Crystal, Symmetry, Case, Functional, Remark, "Minimum resonant phonon-scattering frequency, sharp or broad, from the phase shifts δ(ω) [THz]"
4H-carborundum, -, "zinc-on-silicon substitution, 4H polytype, hexagonal (h) Si site, charge -1, 1 unpaired electron", HSE06 (partly with r2SCAN force constants) + T-matrix, "not checked against measurements; the defect's scattering is probably a little low; a charged defect's resonance can depend on the cell's size; leaves out scattering by the defect's spin or reorientation; rough, as its electronic state depends on the k-points", 4.8
periclase (magnesia), -, "arsenic-on-oxygen substitution, charge -1", r2SCAN + T-matrix, not checked against measurements; the defect's scattering is probably a little low; a charged defect's resonance can depend on the cell's size, 4.8
corundum (aluminium oxide), -, "lead-on-aluminum substitution, charge +1", r2SCAN + T-matrix, not checked against measurements; the defect's scattering is probably a little low; a charged defect's resonance can depend on the cell's size, 3.2
diamond cubic Si, Fd-3m, "Sb on Si's site, charge +1", HSE06 (partly with r2SCAN force constants) + T-matrix, not checked against measurements, 2.9
cubic diamond (carbon), -, "substitutional iron, neutral", HSE06 (partly with r2SCAN force constants) + T-matrix, "not checked against measurements; from a small supercell, whose images affect the defect strongly", 8.8